DFT results

Task: estimate the r2SCAN+rVV10 result for a substrate-free ZrO2 film with a thickness of 8 cation layers, cut parallel to the (110) plane of the polar Pca21 crystal (c-axis polarization, 1 NH3 added to each side of the slab, in-plane cell area 37 Å²) (remark: not checked against measurements).
Answer: surface energy (mean of both faces, relative to the crystal and free NH3 at 0 K) 1.22 J/m², energy relative to the bulk monoclinic (P21/c) phase and free NH3 at 0 K 389.8 meV per cation, energy of the crystal that it was cut from relative to the bulk monoclinic (P21/c) phase 34.8 meV per cation and energy change from the bare film (per NH3 taken up, negative if favorable) -1.533 eV

Q: What does one-shot HSE06 on r2SCAN+rVV10 orbitals and geometries give for an M-phase (P21/c) HfO2 (111) film with 5 layers of metal ions and vacuum on both sides (adsorbate-free) (remark: not checked against measurements)?
A: The surface energy (mean of both faces) is 1.35 J/m² and the energy relative to the bulk monoclinic (P21/c) phase is 409.7 meV per cation.

Q: What does one-shot HSE06 on r2SCAN+rVV10 orbitals and geometries give for an isolated slab with 6 metal-atom layers built from bulk P42/nmc Hf0.5Zr0.5O2 in the (110) orientation (indexing cell: 3.6 × 3.6 × 5.2 Å, cation order: alternating Hf/Zr planes, H2O coverage: 1 per 26 Å² cell on each face) (remark: the same calculation in r2SCAN+rVV10 missed its lab check; it may have no barrier to the lower form; only metastable)?
A: The surface energy (mean of both faces, relative to the crystal and free H2O at 0 K) is 0.75 J/m² and the energy change from the bare film (per H2O taken up, negative if favorable) is -1.735 eV.

Task: estimate the r2SCAN+rVV10 result for a free-standing (100) film of 6 cation layers cut from brookite (Pbca) TiO2 (indexed on a 9.2 × 5.4 × 5.1 Å cell, with 1 H2O taken up on each face per 28 Å² cell) (remark: this method missed its lab check).
Answer: surface energy (mean of both faces, relative to the crystal and free H2O at 0 K) 0.52 J/m² and energy change from the bare film (per H2O taken up, negative if favorable) -1.482 eV